First-principles data

[hybrid DFT (HSE06)] monoclinic Ba4PbSeBr2 (P2/m): calculated band gap with SOC = 0.00 eV
[DFT (r2SCAN)] orthorhombic La3PdPt3 (Imm2): calculated band gap with SOC = 0.00 eV
[r2SCAN+rVV10] tetragonal Sr2Au4SnSb3 (P-4m2): calculated band gap with SOC = 0.00 eV
[DFT (r2SCAN)] tetragonal TaAgZn2 (P4/mmm): calculated band gap with SOC = 0.00 eV
[DFT (r2SCAN)] WMoB2 (I-4m2): calculated band gap with SOC = 0.00 eV
[DFT (r2SCAN)] cubic Sr12Pd6Bi (Im-3): calculated band gap with SOC = 0.00 eV
[DFT (r2SCAN)] monoclinic SrBi(BO3)2 (C2/c): calculated band gap with SOC = 0.00 eV
[DFT (r2SCAN)] Pd9SnGe2 (P4/mmm): calculated band gap with SOC = 0.00 eV
[hybrid DFT (HSE06)] tetragonal Pb9TiO11 (P4): calculated band gap with SOC = 2.31 eV
[r2SCAN+U] cubic Rb4CdNp3O12 (Im-3m): calculated band gap with SOC = 1.56 eV
[DFT (r2SCAN)] hexagonal Rh2Sn3 (P63/mmc): calculated band gap with SOC = 0.00 eV
[hybrid DFT (HSE06)] Sn4S5 (I4/m): calculated band gap with SOC = 0.00 eV
[DFT (r2SCAN)] Hf9Ni11 (I4/m): calculated band gap with SOC = 0.00 eV
[hybrid DFT (HSE06)] monoclinic Sr2GaSbAs (P21/m): calculated band gap with SOC = 0.00 eV
[DFT (r2SCAN)] monoclinic IrGa (C2/m): calculated band gap with SOC = 0.00 eV
[hybrid DFT (HSE06)] tetragonal Ca2AcSnN (P4/mmm): calculated band gap with SOC = 0.00 eV